Crystal & Space group & Case & measured & Functional & Remark & Result \\
\hline
D024 ThPd₃ & - & neutral hydrogen in an interstitial position, 32-atom simulation cell, Pd-rich chemical potentials & - & optB86b-vdW & doubtful: it includes the strain energy of another functional's geometry & formation energy 0.27 eV \\
CsRbPtI6 & F-43m & - & - & r2SCAN & - & shear modulus (Hill average) 5.83 GPa; Young's modulus (Hill average) 14.89 GPa; energy of mixing from Rb2PtI6 and Cs2PtI6 in the Fm-3m structure 0.934 meV/atom; Poisson's ratio (Hill average) 0.277; longitudinal speed of sound in a polycrystal 1.913 km/s; transverse speed of sound in a polycrystal 1.062 km/s \\
alpha-quartz SiO₂ & #154 & (0001) facet, film thickness 10.9 Å & SiO2 (amorphous): ionisation energy 9.4 eV & PBE+D3(BJ) & - & ionization energy 8.36 eV \\
hexagonal ZnTe & #181 & (101̄0) facet, film thickness 6.2 Å & ZnTe (F-43m): surface energy 0.56 J/m² ((110) face, fracture energy, fracture experiments) & MACE-MPA-0 (machine-learned potential) & - & surface energy 0.25 J/m² \\